Computed values

formula, symmetry, system, functional, remark, result
natisite-type Na₂TiGeO₅, -, "Sb replacing Ge, 1 in 4", DFT (PBEsol), -, net spin magnetic moment per cell 1 μB; largest local spin magnetic moment μ_spin 0.123 μB
Ag1 Cu1 F6, R3̄, "Zn replacing Cu, 1 in 4", r2SCAN+rVV10, -, net spin magnetic moment per cell 1 μB; largest local spin magnetic moment μ_spin 1.073 μB
CsLi2Br3, P-4m2, "Te substituting for Br (4-fold site), 1 in 24", DFT (r2SCAN), -, net spin magnetic moment per cell 1 μB; largest local spin magnetic moment μ_spin 0.505 μB
Ti4MnIr, P4/mmm, "Ag substituting for Ir, 1 in 4", DFT (r2SCAN), doubtful, net spin magnetic moment per cell 4.982 μB
CaSnP2O8, C2/m, "Sb substituting for Sn, 1 in 4", N12, -, net spin magnetic moment per cell 1.002 μB; largest local spin magnetic moment μ_spin 0.254 μB
rock-salt PbSe, Fm3̄m, "Pt replacing Pb, 1 in 16", WC, "doubtful: the moment doesn't fit the electron count, so bands are partly filled on this k-mesh", net spin magnetic moment per cell 0.863 μB; largest local spin magnetic moment μ_spin 0.225 μB
Ge1 N2 O1 Si1, Pc, "Cl replacing O (next to 1 Ge and 1 Si), 1 in 8", DFT (r2SCAN), -, net spin magnetic moment per cell 1 μB; largest local spin magnetic moment μ_spin 0.183 μB
Rb2NiF5, P4/mmm, "Ba substituting for Rb, 1 in 8", DFT (r2SCAN), -, net spin magnetic moment per cell 5 μB; largest local spin magnetic moment μ_spin 1.143 μB
F2 La2 O1 Se1, R3̄m, "I replacing Se, 1 in 6", r2SCAN+D3(BJ), "doubtful: the run may have ended in a false, metastable or unconverged electronic or spin state", net spin magnetic moment per cell 0.001 μB; largest local spin magnetic moment μ_spin 0.000 μB
CdI2-type HfS₂, -, "Ru replacing Hf, 1 in 9", DFT (r2SCAN), -, net spin magnetic moment per cell 2 μB; largest local spin magnetic moment μ_spin 1.308 μB
FrTl3I4, Cmmm, "Zn substituting for Tl (site 1 of 2), 1 in 12", BEEF-vdW, -, net spin magnetic moment per cell 1.001 μB; largest local spin magnetic moment μ_spin 0.356 μB
wurtzite InAs, P6₃mc, "Na replacing In, 1 in 18", AM05, "doubtful: the moment doesn't fit the electron count, so bands are partly filled on this k-mesh", net spin magnetic moment per cell 0.721 μB; largest local spin magnetic moment μ_spin 0.077 μB
La2 Mo1 O6, I4₁/acd, "Co replacing Mo, 1 in 4", DFT (PBEsol), -, net spin magnetic moment per cell 3 μB; largest local spin magnetic moment μ_spin 1.530 μB
SrAlVO5, C2/c, "neutral V-on-Sr antisite, 32-atom cell", DFT (LDA), -, net spin magnetic moment per cell 2.998 μB; largest local spin magnetic moment μ_spin 2.427 μB
Cl6 K3 Y1, R3̄, "O replacing Cl, 1 in 24", DFT (r2SCAN), -, net spin magnetic moment per cell 1 μB; largest local spin magnetic moment μ_spin 0.870 μB
Cd1 S3 Zn2, Cm, "Ag replacing Cd (site 2 of 2), 1 in 6", DD-RSH-CAM, doubtful, net spin magnetic moment per cell 1 μB
SiO2, I-42d, "Pt substituting for Si, 1 in 16", revTPSS, -, net spin magnetic moment per cell 2 μB; largest local spin magnetic moment μ_spin 0.963 μB
O1 Sr2 Te1, P4/nmm, "P replacing Te, 1 in 8", EV93, -, net spin magnetic moment per cell 0.994 μB
Ca1 Sn1 Sr2 Te4, P2/m, "Al replacing Sn, 1 in 4", DFT (r2SCAN), -, net spin magnetic moment per cell 1 μB; largest local spin magnetic moment μ_spin 0.402 μB
B1 C4 Cs1 N4, C2/c, "neutral vacant B site, 40-atom cell", r2SCAN+rVV10, -, net spin magnetic moment per cell 1 μB; largest local spin magnetic moment μ_spin 0.092 μB
LaBi2AlO6, R3, "Sr substituting for La, 1 in 4", DFT (LDA), -, net spin magnetic moment per cell 0.998 μB; largest local spin magnetic moment μ_spin 0.144 μB
F6 K1 P1, R3̄, "O replacing F, 8.33% O", DFT (r2SCAN), -, net spin magnetic moment per cell 1 μB; largest local spin magnetic moment μ_spin 0.747 μB
Al2 Mo1 O9 Sr3, P3̄m1, "neutral vacant Sr site (site 2 of 2), 45-atom cell", DFT (LDA), -, net spin magnetic moment per cell 1.998 μB; largest local spin magnetic moment μ_spin 0.277 μB
Fe1 La2 Li1 O6, R3̄, "vanadium replacing Fe, 1 in 4", DFT (PBEsol), not the ground state, net spin magnetic moment per cell 9 μB; largest local spin magnetic moment μ_spin 2.230 μB